{"formula": "gas-phase dissociative electron attachment e⁻ + IrCp(CO)(PF3) → IrCp(PF3)⁻ + CO", "xc": "B2GP-PLYP-D3(BJ)//ωB97X-D3(BJ)", "remark": "not checked against measurements", "thermochemical onset at 0 K [eV]": 1.40}
{"formula": "Ru(0001) surface step *Ru(acac)2 + *H → *Ru(acac) + *Hacac", "case": "Hacac: acetylacetone (enol), acac: acetylacetonate", "xc": "harmonic transition-state theory on rev-vdW-DF2", "remark": "this method missed its lab check on barriers; the saddle is only one stage's, and another may be higher; DFT didn't follow the whole path", "lg(kf/s⁻¹) at 200 °C, site-normalised, unit coverages": -6.9, "lg(kf/s⁻¹) at 300 °C, site-normalised, unit coverages": -3.0, "lg(kf/s⁻¹) at 400 °C, site-normalised, unit coverages": -0.2, "lg(k_rev/s⁻¹) at 300 °C, site-normalised, unit coverages": 2.6}
{"formula": "CCCHCHCCC(ads) → CCHCHCC(ads) + C2(ads) on Mo(110)", "xc": "rev-vdW-DF2", "remark": "this method missed its lab check; the saddle has no imaginary mode on a rigid slab", "barrier height from the adsorbed reactant to the transition state [eV]": 1.05}
{"formula": "tBuNH2 adsorbed on bare α-Al2O3(0001)", "case": "coverage 0.73 per nm², intact", "xc": "RPBE-D3//r2SCAN+rVV10", "E_slab+ads − E_slab − E_ads,free [eV]": -2.06}
{"formula": "a free-standing (112) film of 5 cation layers cut from tetragonal (P42/nmc) HfO2", "case": "indexed on a 3.6 × 3.6 × 5.2 Å cell, bare, held to its symmetry", "xc": "HSE06 on r2SCAN+rVV10 geometries", "remark": "not checked against measurements; keeps its phase only while its symmetry is held", "γ_surf (mean of both faces) [J/m2]": 1.77, "total energy relative to the bulk m-phase (P21/c) [meV per cation]": 957.0, "magnitude of the vacuum potential step across the slab [eV]": 0.00}
{"formula": "an isolated pair of neutral Co and Ta atoms", "case": "lowest electronic state found, relative to the separate atoms", "xc": "scalar-relativistic PBE0", "remark": "not checked against measurements", "interaction energy at a separation of 0.3 Å [eV]": 10736.8, "interaction energy at a separation of 0.35 Å [eV]": 7096.0, "interaction energy at a separation of 0.4 Å [eV]": 4780.7, "interaction energy at a separation of 0.45 Å [eV]": 3318.9, "interaction energy at a separation of 0.5 Å [eV]": 2369.7, "interaction energy at a separation of 0.6 Å [eV]": 1269.4}
{"formula": "Ni(CO)(PF3)⁺ formation via neutral loss of CO from Ni(CO)2(PF3)⁺ in the gas phase", "xc": "ωB97M-V//ωB97X-D3(BJ)", "remark": "not checked against measurements; far from the other functionals; the double hybrid and the other functionals disagree", "D(0 K) [eV]": 0.96}
{"formula": "a-In-Ga-O (cation ratio In:Ga = 1:5)", "case": "In atom (bonded to 6 O; 2.50 Å from the defect) at interstitial H (charge -1; as a hydroxyl; nearest metals Ga at 2.5 Å, In at 2.5 Å, Ga at 2.5 Å, Ga at 2.8 Å and In at 2.9 Å)", "xc": "HSE06 on r2SCAN geometries", "remark": "such values missed their lab check, which had only other elements; a learned potential made the glass; metals trap two of the electrons, and in HSE06 such forms are almost never as stable as charge +1", "¹¹⁵In NMR quadrupolar coupling parameter C_Q [MHz]": -428}
{"formula": "amorphous InGaZnO4 of low density (5.24 g/cm³)", "case": "Ga atom (bonded to 4 O; 3.28 Å from the defect) at interstitial H (charge -1; as H on metal; nearest metals In at 1.8 Å, Zn at 2.7 Å, Zn at 2.7 Å, Ga at 2.9 Å and Ga at 3.3 Å)", "xc": "DFT (r2SCAN)", "remark": "not checked against measurements; a learned potential made the glass; usually not the lowest form at this charge; without the cell's charged background, about 0.2 eV higher per unit of positive charge; with the core hole its sign may differ", "Ga 1s BE shift (initial state only) vs. mean Ga BE of the defect-free film [eV]": 0.15, "initial-state chemical shift of the Ga 1s XPS binding energy from the same atom's defect-free value [eV]": -0.27}
{"formula": "OH-terminated Si(111) (one OH per surface Si atom)", "case": "O atom (in ClMoO2; bonded to Mo; accepting an H bond from O; one of 2 alike) of the adsorbed product of the step O-H* + MoO2Cl2 → O-MoO2Cl* + HCl, θ = 0.87 nm⁻²", "xc": "HSE06 ΔSCF on r2SCAN+rVV10 geometries", "remark": "not checked against measurements; an idealized termination; the product may have lower forms; less sure, as electrons probably drifted into a level that the hole pulls down", "O 1s core-level shift with respect to Mo-bound O in gaseous MoO2Cl2 [eV]": -2.85}
{"formula": "Mg on Sn's site in free-standing monolayer 1T-SnS2", "xc": "hybrid DFT (HSE06)", "remark": "not checked against measurements", "formation energy when neutral (from hcp Mg and α-Sn) [eV]": -0.18}
{"formula": "a free-standing (011) film of 8 cation layers cut from polar orthorhombic (Pca21) Hf0.5Zr0.5O2", "case": "polar axis c, Hf and Zr in alternate planes, at -3% biaxial strain, bare, faces named by its polarization as cut", "xc": "HSE06 on r2SCAN+rVV10 geometries", "remark": "not checked against measurements; the film left that phase as it relaxed, and what it became depends on the search; the k-mesh can miss a band edge", "ionization potential of the positively poled surface [eV]": 6.64, "E_vac − E_VBM at the negative polar surface [eV]": 6.64, "depth of the conduction band minimum below the vacuum level of the positive polar face [eV]": 1.64, "depth of the conduction band minimum below the vacuum level of the negative polar face [eV]": 1.63, "calculated band-gap energy (counting any surface states) [eV]": 5.00}
{"formula": "In-Ga-Zn oxide (amorphous, 1:1:2 metal atomic ratio)", "case": "O atom (neighbours Zn at 2.00 Å (which has 4 O), In at 2.17 Å (5 O), In at 2.27 Å (5 O), In at 2.28 Å (5 O); 2.82 Å from the defect) at an O vacancy (charge +2; the missing O was bonded to 1 In, 1 Ga and 2 Zn; nearest metals Zn at 1.8 Å, In at 2.3 Å, Zn at 2.5 Å, Zn at 3.0 Å and Ga at 3.1 Å)", "xc": "r2SCAN with a full core hole", "remark": "such values missed their lab check; a learned potential made the glass; includes a lasting rearrangement of the glass", "O K-edge absorption onset shift relative to the same atom without the defect [eV]": -0.01, "O K-edge XANES centroid shift (same atom, with defect minus without) [eV]": 0.00}
{"formula": "Cu", "sg": "Fm-3m", "case": "isolated 0.62 nm thick (111) slab, 3 atomic layers thick, top surface covered by an ordered oxygen overlayer at 9 atoms nm⁻²", "xc": "PBEsol on rescaled r2SCAN geometries", "remark": "functionals differ widely on its moments", "electronic density of states D(EF) per atom of the conducting material [states/(eV atom)]": 0.741}
{"formula": "aqueous [Cu(OH)4]²⁻", "case": "square planar, doublet", "xc": "ωB97M-V/SMD//B3LYP-D4 with no outer waters", "intrinsic atomic orbital (IAO) charge of the Cu atom [e]": 1.35, "average IAO charge per hydroxide ligand [e]": -0.84, "q_IAO(most positive H) [e]": 0.354, "spin population at the Cu center": 0.69}
{"formula": "peroxide defect (q = +2) formed by hole self-trapping in amorphous Ga-Zn oxide with Ga:Zn = 1:2", "case": "on atoms within a few Å of an O site at the VBM, initially bonded to Ga (1.82 Å), Zn (1.90 Å) and Zn (1.92 Å)", "xc": "DD-PBE0", "remark": "a learned potential made the glass; not checked against measurements, and a related check on crystals missed; one site in one model", "transition level ε(2+/0) measured down from the CBM [eV]": 2.44, "transition level ε(2+/0) measured from the VBM [eV]": 1.54}
{"formula": "adsorption structure of CH4 on dehydrated a-SiO2 bearing 1.4 free OH nm⁻² and strained, surface-exposed silicon atoms", "case": "adsorbed as the whole molecule, 0.69 per square nanometre", "xc": "r2SCAN+rVV10", "remark": "one small patch, and a learned potential made the glass; the surface is metastable, as it has a lower form", "minimum nonbonded C(ads)···H(surf) distance [Å]": 2.50, "largest change in C-H bond length on adsorption [Å]": 0.003}
{"formula": "the gas-phase dissociation Mo(acac) → Mo + acac", "case": "acac: acetylacetonato", "xc": "B2GP-PLYP-D3(BJ)//ωB97X-D3(BJ)", "remark": "not checked against measurements; a ground state's spin is unsure", "bond dissociation energy (BDE) at 0 K [eV]": 3.30}
{"formula": "WO3", "sg": "P21/c", "case": "interstitial Mg", "xc": "r2SCAN with HSE06 band edges + a hydrogenic model with r2SCAN's band mass", "remark": "a lower state may be missing; the host's gap is unsure", "transition level ε(2+/+) measured from the VBM [eV]": 3.05, "transition level ε(2+/+) measured down from the CBM [eV]": 0.05, "transition level ε(+/0) measured from the VBM [eV]": 3.09, "transition level ε(+/0) measured down from the CBM [eV]": 0.01}
{"formula": "zircon-type HfSiO4", "case": "point defect Ti_Hf", "xc": "DD-RSH-CAM", "remark": "this method missed its lab check on levels", "zero-phonon line for electron capture in charge state 0 [eV]": 4.60, "relaxation energy for electron capture in charge state 0 [eV]": 1.13, "average phonon energy for electron capture in charge state 0 [meV]": 94, "HR factor S, lower limit (e⁻ capture, charge state 0)": 12.0, "classical electron capture barrier ΔEb (initial charge 0) [eV]": 2.67, "luminescence band maximum for radiative capture of an electron by the defect with charge 0 [eV]": 3.47}
{"formula": "reaction MoBr4* + SiH3* → MoBr3* + SiH3Br* on the Si-terminated Mo3Si(110) surface", "xc": "harmonic transition-state theory on rev-vdW-DF2", "remark": "this method missed its lab check on barriers; only an estimate, as no saddle converged", "lg(kf/s⁻¹) at 200 °C, site-normalised, unit coverages": 3.2, "lg(kf/s⁻¹) at 300 °C, site-normalised, unit coverages": 5.0, "lg(kf/s⁻¹) at 400 °C, site-normalised, unit coverages": 6.2, "lg(k_rev/s⁻¹) at 300 °C, site-normalised, unit coverages": 0.3}
{"formula": "MoO(NH)Cl_ads → MoOCl_ads + NH_ads on Mo2N(001) (β phase, Mo/N surface termination)", "xc": "harmonic transition-state theory on r2SCAN+rVV10//rev-vdW-DF2", "remark": "the same calculation in rev-vdW-DF2 missed its lab check on barriers", "log10 of the rate constant of the forward reaction in s⁻¹ at 200 °C": 3.8, "log10 of the rate constant of the forward reaction in s⁻¹ at 300 °C": 5.4, "log10 of the rate constant of the forward reaction in s⁻¹ at 400 °C": 6.5, "lg(k_rev/s⁻¹) at 300 °C, site-normalised, unit coverages": 1.9}
{"formula": "bare (100) face of TiN", "case": "reaction SiMe3(NMe2) → SiMe3* + NMe2* (SiMe3(NMe2) = (dimethylamino)trimethylsilane), cell footprint 1.16 nm², gas pressure set to 10 Pa", "xc": "transition-state theory on optB88-vdW//r2SCAN+rVV10", "remark": "r2SCAN+rVV10 missed its lab check on sticking probabilities; with estimated vibrations", "log10 of the forward rate constant from the adsorbed state (s⁻¹) at 250 °C": 0.8}
{"formula": "reaction Ru(CO)4(N2)⁺(g) → Ru(CO)4(g) + N2⁺(g)", "xc": "ωB97M-V//ωB97X-D3(BJ)", "remark": "not checked against measurements; far from the other functionals", "D(0 K) [eV]": 9.15}
{"formula": "perovskite SrTiO3 with 4 Ba for Sr in 8 formula units", "case": "one quasi-random cell, (001) film at +3% biaxial strain, space group Ama2, pseudocubic axes a ≤ b, single domain at 0 K and fixed strain", "xc": "r2SCAN+rVV10 with PBEsol's Born charges and ε∞", "remark": "this method missed its lab check; for one orientation of the dopants; the cell is polar, so this may be a frozen ferroelectric's response; omits the quantum motion that keeps real SrTiO3 non-polar", "lowest eigenvalue of ε(0)": 23.1, "second-largest eigenvalue of the total (electronic + ionic) dielectric tensor": 44.2, "largest principal component of the total (electronic + ionic) static dielectric tensor": 67.1}
{"formula": "Ge-doped t-ZrO2 (P42/nmc, 6.25% Ge on cation sites)", "case": "-1% biaxial strain relative to the polar phase's (001) plane, lowest-energy orientation for this phase, one Zr30Ge2O64 SQS cell", "xc": "r2SCAN+rVV10", "cell volume divided by the number of cation sites [Å3]": 33.31, "half the trace of the in-plane stress tensor (tensile positive) [GPa]": -2.5}
{"formula": "a-In-Ga-O (cation ratio In:Ga = 1:1)", "case": "In atom (neighbours O at 2.10, 2.15, 2.16, 2.17 and 2.23 Å; nearest metal In at 3.23 Å; 5.01 Å from the defect) at interstitial H (charge 0; as a hydroxyl; nearest metals Ga at 2.4 Å, Ga at 2.6 Å, In at 2.7 Å, In at 2.8 Å and Ga at 2.8 Å)", "xc": "DFT (r2SCAN)", "remark": "not checked against measurements; a learned potential made the glass; this method's Ga and In couplings were 30 to 70% too small in two measured radicals; the isotropic part lacks core polarization; this form is never the stable one in HSE06", "isotropic ¹¹⁵In HFCC [MHz]": 75.6, "weakest principal hyperfine coupling to the indium-115 nucleus [MHz]": 74.8, "second-strongest principal hyperfine coupling to the indium-115 nucleus [MHz]": 75.3, "largest-magnitude principal value of the ¹¹⁵In hyperfine tensor [MHz]": 76.7}
{"formula": "single Sb-for-Ni substitution 0.7 Å under the terminating Si plane of NiSi2(111)", "case": "antimony relaxes away from the ideal site", "xc": "rev-vdW-DF2", "height of the antimony atom over the uppermost atoms of the pristine surface [Å]": 1.66, "off-center displacement of Sb [Å]": 2.37, "distance from the antimony atom to its nearest silicon neighbor [Å]": 2.70, "QTAIM charge of Sb [e]": 0.07, "largest host-lattice atomic displacement u_max [Å]": 0.12}
{"formula": "reaction Ir(cyclo[CCH2CH2CHCHCH2CH2CH])(MeCp)* → Ir(MeCp)* + cyclo[CCH2CH2CHCHCH2CH2CH]* on Ir(211)", "xc": "rev-vdW-DF2", "remark": "this method puts whole depositions too far uphill", "ΔE_rxn (species adsorbed separately) [eV]": -0.39}
{"formula": "α-quartz GeO2", "sg": "P3121", "case": "V_O–V_O center, charge -1, spin 1/2, about C2 symmetry, nucleus: O with 2 Ge at 1.72 to 1.80 Å, 3.78 Å from the atom with the most spin, mean of 2 alike", "xc": "DD-PBE0 on HSE06 geometries", "isotropic ¹⁷O HFCC [MHz]": -48.0, "¹⁷O axial hyperfine parameter b with A∥ = a + 2b [MHz]": -6.60, "¹⁷O quadrupole coupling constant [MHz]": -7.41, "Voronoi spin population of the atom [electrons]": 0.042}
{"formula": "SiO2 glass with six Si atoms per OH group (represented by Si36O75H6)", "case": "reaction Si-O + HCl → Si-Cl + H-O of one molecule with one Si-O bond, at the top of the barrier, for one 1.61 Å bond picked for a low TS, first shell of attacked Si: 4 O, of leaving O: 2 Si, angle at that O: 140°", "xc": "r2SCAN+rVV10", "remark": "the glass is a bond-switching model; the highest of 2 saddles; a higher saddle may lie on the way", "distance between the attacked Si and the leaving O [Å]": 2.13, "Si···Cl separation of the attacked centre and the guest molecule's Cl [Å]": 2.13, "r(Cl_mol···H_transferred) [Å]": 2.54, "O(leaving)–H(transferred) distance [Å]": 0.97}
{"formula": "β-Si3N4(0001) terminated with 6.0 NH2 and 6.0 NH per nm², at an adsorbed HCl coverage of 4.0 per nm²", "case": "removal of one surface atom as SiCl4(g), A = 1.50 nm² per surface cell", "xc": "r2SCAN+rVV10", "remark": "not checked against measurements; an upper bound", "removal energy at the easiest site found, with any ligands taken from the surface [eV]": 4.40}